compound & case & functional & remark & P 2p core-level binding energy shift from the defect-free crystal [eV] & initial-state P 2p binding-energy shift with respect to the pristine crystal [eV] & final-state contribution to the P 2p core-level shift relative to the perfect crystal [eV] \\
\hline
zincblende GaP & Zn–vacancy defect pair ($\mathrm{Zn_{Ga}}$–$\mathrm{V_{P}}$), charge 0, atom: P with 1 Zn at 2.29 Å and 3 Ga at 2.34 to 2.36 Å, 2.3 Å from the defect & r2SCAN ΔSCF & such values missed their lab check, which had only other elements; one k-point can split like atoms by about 0.3 eV & -0.26 & -0.29 & 0.03 \\